DFT results

According to DFT-r2SCAN, pyrochlore Cd₂Ru₂O₇ has a maximum local magnetic moment of 1.34 Bohr magnetons, a magnetic polarization J of 0.00 T and an energetic preference for ferromagnetism over the lowest-lying alternative ordering of -129 meV per magnetic atom.
According to DFT-r2SCAN, Ta5B3 (I4/mcm) has a maximum local magnetic moment of 0.15 Bohr magnetons, a magnetic polarization J of 0.00 T, an abs(P(E_F)) of 0.00 % and an energetic preference for ferromagnetism over the lowest-lying alternative ordering of -5 meV per magnetic atom.